First-principles data

crystal, symmetry, theory, result, measured
scandium hafnium silicide Sc₃HfSi₈, #25, r²SCAN, crystal density 4.47 g cm⁻³; energy above the convex hull of competing phases 48 meV atom⁻¹; cohesive energy 5.18 eV/atom; electronic density of states at the Fermi level N(E_F) 0.29 per eV per atom, -
La₄O₄Se₃, #38, r2SCAN+rVV10, crystal density 6.19 g cm⁻³; energy above the convex hull of competing phases -36 meV atom⁻¹; cohesive energy 6.47 eV/atom, "density = 6.1 g/cm³ (single crystal, X-ray diffraction)"
iridium germanide Ir₃Ge₇, #229, r²SCAN, crystal density 10.93 g cm⁻³; energy above the convex hull of competing phases 10 meV atom⁻¹; cohesive energy 5.08 eV/atom; electronic density of states at the Fermi level N(E_F) 0.07 per eV per atom, -
ordered K₁.₅Na₀.₅SO₄, #164, r2SCAN+rVV10, crystal density 2.80 g cm⁻³; energy above the convex hull of competing phases -6 meV atom⁻¹; cohesive energy 4.43 eV/atom, density = 2.697 g/cm³ (glaserite)
AcAl₃ intermetallic, #194, r²SCAN, crystal density 5.23 g cm⁻³; energy above the convex hull of competing phases -16 meV atom⁻¹; cohesive energy 3.98 eV/atom; electronic density of states at the Fermi level N(E_F) 0.36 per eV per atom, -
scheelite-type YAsO₄, -, r²SCAN, crystal density 5.40 g cm⁻³; energy above the convex hull of competing phases 7 meV atom⁻¹; cohesive energy 5.67 eV/atom, "YAsO4 (chernovite (zircon type), I41/amd): density = 4.85 g/cm³"
AgZn2GaS4, I-4, r²SCAN, crystal density 4.42 g cm⁻³; energy above the convex hull of competing phases 22 meV atom⁻¹; cohesive energy 3.33 eV/atom, -
lithium tin sulfide Li₂Sn₂S₃, #12, r2SCAN+rVV10, crystal density 3.49 g cm⁻³; energy above the convex hull of competing phases 65 meV atom⁻¹; cohesive energy 3.65 eV/atom, -
ZnSb₂F₈, #12, optB86b-vdW, crystal density 4.78 g cm⁻³; energy above the convex hull of competing phases 19 meV atom⁻¹, -
Hf₄C₃O, #166, r²SCAN, crystal density 12.83 g cm⁻³; energy above the convex hull of competing phases 68 meV atom⁻¹; cohesive energy 7.89 eV/atom; electronic density of states at the Fermi level N(E_F) 0.29 per eV per atom, -
Ni2Se3, P-31c, r2SCAN+rVV10, crystal density 6.84 g cm⁻³; energy above the convex hull of competing phases 30 meV atom⁻¹; cohesive energy 3.92 eV/atom; electronic density of states at the Fermi level N(E_F) 0.43 per eV per atom, -
europium bromide EuBr₂, #58, r²SCAN, crystal density 4.63 g cm⁻³; energy above the convex hull of competing phases 33 meV atom⁻¹; cohesive energy 3.91 eV/atom, EuBr2 (P4/n): density = 5.44 g/cm³